Simulation summary

r2SCAN run on In5NiCa (P4/mmm) finished: cell volume per atom = 22.7 Å^3/atom
r²SCAN+rVV10 run on LiNa2RbI4 (Cmcm) finished: average QTAIM charge of Rb = 0.83 e, average QTAIM charge of Na = 0.87 e, average QTAIM charge of Li = 0.89 e, average QTAIM charge of I = -0.86 e
r²SCAN+rVV10 run on Pu3PbK3S8 (R-3m) finished: density of electronic states at εF = 0.78 per eV per atom
r2SCAN run on CaMgCu2Ga2 (P-3m1) finished: modulus of rigidity (G) = 42.5 GPa, modulus of elasticity = 105 GPa, transverse contraction ratio = 0.24, ρ = 5.04 g/cm³, bulk modulus under hydrostatic loading = 65.4 GPa, universal elastic anisotropy index = 0.67
r²SCAN+rVV10 run on AlAgGeSe4 (I-4) finished: compression modulus = 40 GPa
r2SCAN run on GaRhHf (P-62m) finished: unscreened plasma energy of the conduction electrons = 2.63 eV, minimum principal-axis bare plasma energy ħω_p,min = 2.26 eV, solar absorptance of an opaque sample = 50 %, visible light transmittance of a 10 nm film = 20 %, mean imaginary part of the interband dielectric function from 800 to 2500 nm = 26
r2SCAN run on Ca(HSeO3)2·H2O (P-1) finished: average QTAIM charge of Ca = 1.67 e, average QTAIM charge of H = 0.64 e, average QTAIM charge of Se = 2.08 e, average QTAIM charge of O = -1.20 e
r2SCAN run on PdIr3Ca2As4 (P-4m2) finished: density of electronic states at εF = 0.38 per eV per atom